[PBEsol] SnGeTe2 (space group R3m), C substituting for Ge (site 1 of 2), 1 in 8: substitution energy E_sub = 4.42 eV
[PBE] layered hexagonal AlN, substitutional Er impurity at the Al site (ErAl), 1/16 substitution: substitution energy E_sub = 1.97 eV
[SevenNet-l3i5 (machine-learned potential)] Ti4NbN5 (space group C2/m), C substituting for N (next to 2 Nb and 4 Ti), 1 in 15: substitution energy E_sub = 1.38 eV
[PET-MAD-S 1.6 (machine-learned potential)] MAX-phase Nb2GaC, substitutional B impurity at the C site (BC), 1/8 substitution: substitution energy E_sub = 0.28 eV
[PBEsol] Au2ZnSnTe4 (space group I-42m), In substituting for Sn, 1 in 4: substitution energy E_sub = -0.48 eV
[LDA] WZ AlAs, substitutional Te impurity at the As site (TeAs), 1/24 substitution (remark: doubtful: it includes the strain energy of another functional's geometry): substitution energy E_sub = 1.29 eV
[MACE-MPA-0 (machine-learned potential)] ordered Sn0.5Ge0.5C (space group P3m1), substitutional Al impurity at the Ge site (AlGe) (site 2 of 2), 1/8 substitution: substitution energy E_sub = -0.69 eV
[PET-OMat-S (machine-learned potential)] Li2RhGa (space group F-43m), substitutional Pd impurity at the Rh site (PdRh), 1/8 substitution: substitution energy E_sub = -0.31 eV
[PBEsol] orthorhombic CuSe2, substitutional Cd impurity at the Cu site (CdCu), 1/8 substitution: substitution energy E_sub = -0.34 eV
[PBEsol] Al (space group I4/mmm), Fe substitutional (FeAl), 1/36 substitution: substitution energy E_sub = -0.32 eV
[vdW-DF-cx] In (space group Im-3m), Bi substituting for In, 1 in 32 (remark: doubtful: it includes the strain energy of another functional's geometry): substitution energy E_sub = 0.02 eV
[LDA] Ti2Nb2CN3 (space group I4/mmm), substitutional O impurity at the N site (ON) (next to 2 Nb and 4 Ti), 1/12 substitution: substitution energy E_sub = -1.60 eV
[PET-MAD-S 1.6 (machine-learned potential)] beta-Ti3Au (space group Pm-3n), In substituting for Au, 1 in 8: substitution energy E_sub = 0.97 eV
[LAK] ordered Sn0.5Ge0.25Si0.25 (space group P3m1), substitutional Sb impurity at the Si site (SbSi) (next to 4 Sn), 1/8 substitution (remark: doubtful: it includes the strain energy of another functional's geometry): substitution energy E_sub = 0.24 eV
[PET-OMAD-S (machine-learned potential)] ordered Zr0.5Ti0.5SeTe (space group Pm), substitutional Cl impurity at the Se site (ClSe) (next to 2 Ti and 1 Zr), 1/8 substitution (remark: doubtful: it includes the strain energy of another functional's geometry): substitution energy E_sub = -0.63 eV
[LDA] cubic perovskite SrTiO3, substitutional Ga impurity at the Ti site (GaTi), 1/8 substitution: substitution energy E_sub = 5.80 eV
[PBEsol] ordered Ga0.5Al0.5N (space group Cm), substitutional Si impurity at the Ga site (SiGa) (site 1 of 3), 1/9 substitution: substitution energy E_sub = 0.55 eV
[PBE+D3(BJ)] ordered Sn0.5Ge0.5Se2 (space group P-3m1), substitutional In impurity at the Sn site (InSn), 1/4 substitution: substitution energy E_sub = 0.34 eV
[PET-OMat-S (machine-learned potential)] GeSi2 (space group Cm), substitutional Ga impurity at the Ge site (GaGe) (site 4 of 4), 1/12 substitution: substitution energy E_sub = 0.30 eV
[PET-OMAD-S (machine-learned potential)] CuAu-I ordered In0.5Ga0.5As, substitutional Si impurity at the As site (SiAs), 1/16 substitution: substitution energy E_sub = 1.13 eV
[PBEsol] layered α-LiAlO2, substitutional Si impurity at the Al site (SiAl), -0.75% (0001) biaxial strain ({111} of the parent cubic lattice), 1 out of 7 replaced: substitution energy E_sub = 5.19 eV
[PBEsol] ordered Sn0.5Ge0.25Si0.25O2 (space group P2), substitutional In impurity at the Ge site (InGe), 1/4 substitution: substitution energy E_sub = 3.06 eV
[rVV10] HfZr2S2Se2Te2 (space group C2), substitutional Sb impurity at the Zr site (SbZr) (site 1 of 2), 1/6 substitution: substitution energy E_sub = 3.45 eV
[MACE-MPA-0 (machine-learned potential)] Nb2CN (space group Imm2), substitutional S impurity at the N site (SN), 1/8 substitution: substitution energy E_sub = 1.07 eV